{"compound": "InGaZnO4 (amorphous, quench rate = 270 K/ps)", "system": "O atom (bonded to 2 In and 1 Ga; 2.39 Å from the defect) at an O vacancy (charge 0; the missing O was bonded to 3 In and 1 Ga; nearest metals In at 1.5 Å, In at 2.1 Å, In at 2.4 Å, Ga at 2.8 Å and In at 3.7 Å)", "method": "LAK on r2SCAN geometries", "remark": "such values missed their lab check; a learned potential made the glass", "¹⁷O quadrupolar coupling constant C_Q [MHz]": 3.64}